amorphous indium zinc oxide with an atomic In:Zn ratio of 5:1, O atom (bonded to 3 In; 2.41 Å from the defect) at interstitial H (charge -1; as a hydroxyl; nearest metals In at 2.6 Å, In at 3.0 Å, In at 3.0 Å, In at 3.3 Å and In at 3.3 Å)
functional: HSE06 on r2SCAN geometries
remark: such values missed their lab check; a learned potential made the glass; the structure isn't a minimum in HSE06; it may ionize in a larger cell; metals trap two of the electrons, and in HSE06 such forms are almost never as stable as charge +1; includes a lasting rearrangement of the glass
electric quadrupole coupling constant C_Q of the O-17 nucleus: 4.00 MHz

H-loss step CH$_{3}$CCHCCH* → CH$_{2}$CCHCCH* + H* on the ScSi(010) slab (Sc/Si-terminated, bulk cell edges c < a < b)
functional: optB88-vdW//rev-vdW-DF2
remark: the same calculation in rev-vdW-DF2 missed its lab check
forward activation barrier from the adsorbed reactant: 0.80 eV

zinc-blende GaP (F$\bar{4}$3m), Zr substituting for Ga ($\mathrm{Zr_{Ga}}$), charge -1, spin 1, about Td symmetry, nucleus: P with 4 Ga at 2.35 to 2.36 Å, 5.98 Å from the atom with the most spin, mean of 12 alike
functional: DD-PBE0 on HSE06 geometries
remark: a mean over unlike nuclei or directions; the isotropic part lacks core polarization
isotropic ³¹P hyperfine coupling constant: 7.62 MHz
dipolar ³¹P hyperfine coupling T (A∥ = A$_{iso}$ + 2T): 0.76 MHz

H/Ge(100)-(2×1) with H-Ge-Ge-H dimers, etch step (*Ge)2(*GeH)GeBr + H2O(g) → (*Ge)2GeBr(OH) + *GeH2 (H2O breaking the Ge-Ge dimer bond), A$_{cell}$ = 1.28 nm²
functional: transition-state theory on rev-vdW-DF2//r2SCAN+rVV10
remark: r2SCAN+rVV10 missed its lab check on barriers
log10 of the reaction rate per free site in s⁻¹ from the gas phase at 1 Torr and 25 °C: -13.9
log10 of the reaction rate per free site in s⁻¹ from the gas phase at 1 Torr and 250 °C: -6.9
log10 of the reaction rate per free site in s⁻¹ from the gas phase at 1 Torr and 600 °C: -3.0
log10 of the rate constant in s⁻¹ for reaction from the adsorbed state at 25 °C: -8.3
log10 of the rate constant in s⁻¹ for reaction from the adsorbed state at 250 °C: 0.2

fluorinated bixbyite In2O3(111), with 3.4 bridging F per nm², F atom (bonded to 3 In of the surface) of reacted MoF6 (split into F5MoO (with O from the slab, on In) and F (on In)), coverage 0.56 per nm²
functional: HSE06 ΔSCF on r2SCAN+rVV10 geometries
remark: its lab check passed, but had no case like this; other products may be lower
binding energy E$_{b}$ of the fluorine 1s level with respect to the vacuum level of the surface without adsorbates (calibrated to one measured line): 690.14 eV

the aqueous cleavage of the Si-N bond of Si(NHSiH3)2(NH2)-NH2 (a cluster model of silicon nitride) by water (helped by NH3), 3 further explicit waters, etchant at 1 mol/L, associative path
functional: r2SCAN-D4/SMD//B3LYP-D4
remark: this method missed its lab check
ΔG of the reactant complex vs. separated reactants (25 °C): 17.3 kJ mol⁻¹
ΔG‡(TS1) vs. separated reactants (Si–O formation + H transfer, 25 °C): 54.4 kJ mol⁻¹
G(first intermediate, adduct) − G(separated reactants) at 25 °C: 53.4 kJ mol⁻¹
relative free energy at 25 °C of the adduct formed as the second intermediate, with the sum of the isolated reactants set to zero: 1.1 kJ mol⁻¹
Gibbs energy ΔG of the post-reactive complex relative to the reactants at infinite separation (25 °C): -39.4 kJ mol⁻¹

hydrogen interstitial defect in a-In-Hf-O, In/Hf = 5/1, q = -1, d(H–In) = 1.83, 1.86 Å, d(H–Hf) = 2.28 Å, nearest H···O = 2.39 Å
functional: r²SCAN
remark: a learned potential made the glass; this method's wavenumbers just missed their lab check
top harmonic frequency among the H vibrations: 1771 1/cm
Bader charge of H: -0.49 e

Cu(111) (clean surface), Si atom (bonded to 4 O) of intact adsorbed Si(OMe)4, adsorbate coverage of 1.14 per nm²
functional: RPBE ΔSCF on r2SCAN+rVV10 geometries
remark: not checked against measurements; the hole is probably overscreened in this small cell
core-level Si 2p3/2 binding-energy shift (relative to Si bonded to 4 O in gaseous Si(OMe)4, after adding the adsorbate-free surface's work function): -0.05 eV

pristine (0001) facet of hexagonal-phase La$_{2}$O$_{3}$, Cl atom (in Cl4Si2; bonded to Si; one of 2 alike) of reacted Si2Cl6 (split into Cl4Si2 (on La and O) and 2 × Cl (on La)), adsorbate coverage of 0.83 per nm²
functional: HSE06 ΔSCF on r2SCAN+rVV10 geometries
remark: not checked against measurements; other products may be lower; a little less sure, as it converged slowly
Cl 2p3/2 XPS chemical shift referenced to the Cl atom bonded to Si in the free Si$_{2}$Cl$_{6}$ molecule: -2.22 eV

unmodified iridium (111), ordered monolayer of the carboxylic acid C12H24O2 (R-COOH → RCOO* + ½ H2, R = undecyl), molecular coverage 4.49 nm⁻², 2 per periodic cell
functional: r2SCAN+rVV10 on rev-vdW-DF2 geometries
remark: not checked against measurements; a thicker slab probably binds a little more strongly
average reaction energy per adsorbate (uncoated surface and gas as reference, negative = favourable): -1.87 eV

Pd$_{2}$Si (P$\bar{6}$2m), vacancy-assisted Co migration, Pd-substitutional, in a pair with V_Pd, rich limits at Δμ$_{i}$ = 0 or zero vacancy formation energy, whichever is reached first, without other compounds
functional: PBEsol on r2SCAN geometries
remark: the same calculation in r2SCAN missed its lab check; a lower path may be missing; diffusion in real samples may be far faster
activation energy of diffusion with equilibrium vacancies, Pd-rich: 3.34 eV
activation energy of diffusion with equilibrium vacancies, Si-rich: 2.19 eV

anatase polymorph of TiO$_{2}$ with 1 Lu and 1 Ta incorporated substitutionally at Ti sites for every 16 formula units, configuration: lowest-energy found, stress: none, space group: Pm
functional: r2SCAN+rVV10
remark: not checked against measurements
⟨Ti–X⟩ bond length: 1.949 Å
effective coordination number of Ti: 5.9
⟨Lu–X⟩ bond length: 2.107 Å
effective coordination number of Lu: 5.8
⟨Ta–X⟩ bond length: 1.961 Å
effective coordination number of Ta: 5.8

atomic Cl on the Si-terminated NbSi2(10-12) surface, 1.0 Cl atoms/nm², most stable site
functional: RPBE on rescaled rev-vdW-DF2 geometries
remark: the same calculation in rev-vdW-DF2 missed its lab check on pure metals; a host atom moved far off its site
Cl adsorption energy, reference gaseous HCl minus one-half H$_{2}$, negative = exothermic: -0.85 eV

amorphous indium gallium zinc oxide with an atomic ratio of In:Ga:Zn = 2:1:2, Ga atom (bonded to 4 O at 1.84 to 1.90 Å), no defects, quench #5
functional: LAK on r2SCAN geometries
remark: such values missed their lab check; a learned potential made the glass
⁷¹Ga NMR quadrupolar coupling parameter C_Q: 23.2 MHz

amorphous indium zinc oxide with an atomic In:Zn ratio of 2:1, O atom (bonded to 3 In and 1 Zn; 3.21 Å from the defect) at interstitial H (charge -1; as H on metal; nearest metals In at 1.7 Å, Zn at 1.8 Å, In at 2.1 Å, In at 3.3 Å and In at 3.4 Å)
functional: HSE06 on r2SCAN geometries
remark: such values missed their lab check; a learned potential made the glass; usually not the lowest form at this charge; the sign means little, as η is near 1
electric quadrupole coupling constant C_Q of the O-17 nucleus: -2.37 MHz

zinc-blende InP (F-43m), interstitial As, neutral, 1 unpaired electron
functional: r2SCAN + T-matrix
remark: not checked against measurements; leaves out scattering by the defect's spin or reorientation; its structure depends on the supercell's size
lowest phonon resonance frequency (sharp or broad resonance) in the scattering phase shifts: 1.2 THz

amorphous GeSe network, one Ar atom, at the bottleneck of one simulation cell, centered 2.47 Å from the nearest atom of the unperturbed glass, shortest guest–host contact Ar···Se 3.08 Å
functional: rev-vdW-DF2 on r2SCAN+rVV10 geometries
remark: not checked against measurements; a learned potential made the glass; bonds of the glass change; what the saddle joins is unconfirmed; the barrier is only a lower bound for its path; a lower path may be missing
gas permeation barrier, taken as the maximum insertion energy along the easiest path through the glass with respect to the free gas: 1.68 eV
diffusion activation energy E$_{D}$ (maximum along the most favourable pathway through the glass, measured from the most stable site): 1.35 eV

zinc-blende BAs, Be–vacancy defect pair ($\mathrm{Be_{B}}$–$\mathrm{Vac_{B}}$), minimum-energy configuration at every charge state
functional: r²SCAN
remark: the spin is unsure; the pair may not be bound; not checked against measurements
(1-/2-) charge transition level above the VBM: 0.85 eV
pressure coefficient of ε(-1/-2) − E$_{V}$: -3 meV/GPa
pressure derivative of the (-1/-2) level depth below the conduction-band minimum: -4 meV/GPa

amorphous indium gallium zinc oxide with an atomic ratio of In:Ga:Zn = 5:1:6, Zn atom (bonded to 4 O; 3.75 Å from the defect) at an O vacancy (charge +2; the missing O was bonded to 4 Zn; nearest metals Zn at 2.5 Å, Zn at 2.6 Å, Zn at 2.6 Å, Zn at 2.9 Å and Zn at 3.0 Å)
functional: LAK on r2SCAN geometries
remark: such values missed their lab check; a learned potential made the glass
zinc-67 quadrupolar coupling C_Q: 23.8 MHz

AlRh (Pm$\bar{3}$m), Mo substituting for Al ($\mathrm{Mo_{Al}}$), chemical potentials bounded by the elemental phases or spontaneous vacancy formation, competing compounds not considered
functional: PBEsol on r2SCAN geometries
remark: not checked against measurements
solution energy of Mo under Rh-rich conditions, relative to bulk Mo: 1.52 eV
solution energy of Mo under Al-rich conditions, relative to bulk Mo: 3.45 eV

Al$_{2}$Au (Fm$\bar{3}$m), freestanding 1.04 nm (111) film, [10$\bar{1}$] transport at 300 K, 9 atomic layers, two Al-terminated surfaces with an as-cut outer Al–Au interlayer distance of 0.87 Å
functional: RPBE on rescaled r2SCAN geometries
remark: not checked against measurements
ballistic-limit G/W: 9.28 G₀/nm
Sharvin conductance per unit cross section G$_{Sh}$/A: 0.682 ×10¹⁵ S/m²
ballistic conductance per unit area relative to bulk: 0.976
conductivity normalised by its bulk value at the same constant τ: 0.638

anatase TiO$_{2}$ co-doped with 1 Al on Ti and 1 Cl on O sites per 16 formula units, lowest-energy configuration found, zero stress, space group P1, axes of the ideal anatase cell with a ≤ b
functional: LDA
remark: the same calculation in r2SCAN+rVV10 missed its lab check; the cell is polar, so this may be a frozen ferroelectric's response
proportion of the ionic dielectric response along c arising from the soft phonon: 0.20

the reaction Rh(EtCp)(cod)* → Rh(cyclo[C(CHCH3)CHCHCHCH])(cod)* + H* on Rh(211) precovered with 7.9 NH per nm², 1.78 nm² cell, cod: 1,5-cyclooctadiene
functional: harmonic transition-state theory on optB88-vdW//rev-vdW-DF2
remark: the same calculation in rev-vdW-DF2 missed its lab check on clean surfaces' barriers; any barrier to entering the layer is left out; may be too fast, as any rise to the separated fragments isn't counted
log10(s$_{r}$) at 300 °C, with s$_{r}$ the reactive sticking coefficient without blocking by the layer: -2.2

complex of one oxygen vacancy and 2 hydrogen atoms near the interface of Si$_{4}$O$_{5}$N$_{2}$ on Si(001), within non-crystalline Si$_{4}$O$_{5}$N$_{2}$, 1.5 Å from interface no. 1
functional: HSE06
remark: one site in one model; a metastable level; the passivant doesn't stay bonded at the defect; its depth differs with its charge; this method missed its lab check
+2/+1 CTL with respect to the VBM of Si: 0.90 eV

amorphous In-Zn oxide (In:Zn = 1:5), O atom (bonded to 1 In and 3 Zn; 2.69 Å from the defect) at interstitial H (charge -1; as H on metal; nearest metals Zn at 1.6 Å, In at 1.9 Å, Zn at 2.2 Å, Zn at 3.1 Å and In at 3.2 Å)
functional: HSE06 on r2SCAN geometries
remark: such values missed their lab check; a learned potential made the glass; usually not the lowest form at this charge; includes a lasting rearrangement of the glass
electric quadrupole coupling constant C_Q of the O-17 nucleus: -2.36 MHz

borosilicate glass (Si$_{30}$B$_{8}$O$_{72}$ model, Si:B = 15:4), reaction B-O + H2 → B-H + H-O of one molecule with one B-O bond, one typical site, d(B–O) = 1.36 Å, ∠B–O–Si = 149°, attacked B coordination 3 O, leaving O coordination 1 B + 1 Si
functional: r2SCAN+rVV10
remark: not checked against measurements; the glass is a bond-switching model
energy of the molecular precursor state relative to the gas-phase molecule plus the empty glass: -0.09 eV

amorphous indium zinc oxide with an atomic In:Zn ratio of 1:1, Zn atom (neighbours O at 1.89, 2.00, 2.00 and 2.03 Å; nearest metal In at 3.01 Å; 2.49 Å from the defect) at interstitial H (charge +1; as a hydroxyl; nearest metals Zn at 2.5 Å, Zn at 2.5 Å, In at 2.7 Å, In at 3.0 Å and In at 3.0 Å)
functional: HSE06 on r2SCAN geometries
remark: such values missed their lab check; a learned potential made the glass
zinc-67 quadrupolar coupling C_Q: -22.4 MHz
η (EFG): 0.31

Hf$_{0.5}$Zr$_{0.5}$O$_{2}$ (polar orthorhombic Pca2₁) doped with Er on 6.25% of the cation sublattice and charge-balanced by vacancies on 1.56% of O sites, Hf$_{15}$Zr$_{15}$Er$_{2}$O$_{63}$ SQS (one configuration), (001) film strained biaxially by -2%, collective polarization reversal, anions crossing the cation planes, Pbcm-mediated
functional: PBEsol
remark: not checked against measurements
switching barrier E$_{b}$: 133.0 meV per formula unit
ΔE between final and initial polarization states, E$_{final}$ − E$_{initial}$, with dopants kept on their original sites: 2.4 meV per formula unit
spontaneous polarisation along c, taken as half the switched charge: 65.9 μC/cm2

PtAl2 (Fm-3m), fluorite-type structure, in uniaxial strain normal to (110), lateral lattice held
functional: r²SCAN
true tensile stress at 1.2% strain: 2.45 GPa
true tensile stress at 3% strain: 6.00 GPa
true tensile stress at 6% strain: 11.5 GPa
true tensile stress at 9% strain: 16.3 GPa
true tensile stress at 12% strain: 20.2 GPa
true tensile stress at 15% strain: 23.0 GPa

reaction Ru(CH2CHCHCH2)(PhEt)* → Ru(PhEt)* + CH2CHCHCH2* on Ru(10-15) precovered with 5.9 O per nm², 1.69 nm² cell, PhEt: ethylbenzene
functional: optB88-vdW//rev-vdW-DF2
remark: the same calculation in rev-vdW-DF2 missed its lab check on clean surfaces' barriers; the layer rearranges into a higher form than its reference, and a lower one may exist; the search may have missed a lower arrangement of the layer
forward activation barrier from the adsorbed reactant: 0.03 eV
transition-state energy relative to the gas-phase reactant: -2.94 eV

originally bare m-WO$_{3}$(001) slab with 1.8 S atoms/nm² substituted on O sites, 1.08 nm² slab cell
functional: HSE06//r2SCAN+rVV10
E$_{HOMO}$ of the slab's top half (vs. vacuum level): -8.17 eV
E$_{CBM}$ − E$_{vac}$ for the slab's top half: -6.23 eV

α-cristobalite SiO2(101) with 4.9 single silanols per nm², band of the bend of OH bonded to Si (mixed with the Si-O stretch of OH bonded to Si; motion of the slab's own bonds; the higher in wavenumber of 2 such; one mode per cell) at the reacting site before the step O-SiMe3* + AlMe2(OiPr) → O-AlMe(OiPr)* + SiMe4 (earlier: SiMe3(NMe2) binds at O-H and loses NMe2 as HNMe2), 1.6 nm² cell
functional: rev-vdW-DF2
remark: such values missed their lab check in r2SCAN+rVV10
ω$_{harm}$: 974 1/cm